Simulation summary

α-cristobalite SiO2(101) slab with single (Q3) silanols at a coverage of 4.9 nm⁻², C atom (in C5H13O2Si; bonded to 3 H and O; one of 2 alike) of the adsorbed product of the step O-H* + Si(nPr)(OMe)3 → O-Si(nPr)(OMe)2* + MeOH, at a coverage of 0.61/nm² / r2SCAN ΔSCF on r2SCAN+rVV10 geometries (remark: not checked against measurements; the product may have lower forms) / core-level C 1s binding-energy shift (relative to C bonded to 3 H and O in gaseous Si(nPr)(OMe)3) 0.00 eV / initial-state part of the C 1s shift (relative to C bonded to 3 H and O in gaseous Si(nPr)(OMe)3) 0.68 eV / final-state (screening) part of the C 1s shift (relative to C bonded to 3 H and O in gaseous Si(nPr)(OMe)3) -0.68 eV
O(2×2)/Ru(0001) surface with hcp-site O at 1/4 ML coverage, C atom (in C8H13Pt; bonded to H, 2 C and Pt; one of 4 alike) of the adsorbed product of the step Pt(MeCp)Me3 → Pt(MeCp)Me2* + Me*, at a coverage of 0.99/nm² / RPBE ΔSCF on r2SCAN+rVV10 geometries (remark: not checked against measurements; the product may have lower forms) / core-level C 1s binding-energy shift (relative to C bonded to H, 2 C and Pt in gaseous Pt(MeCp)Me3, 1.43, 1.43 and 2.33 Å from its heavy neighbours, after adding the adsorbate-free surface's work function) -0.46 eV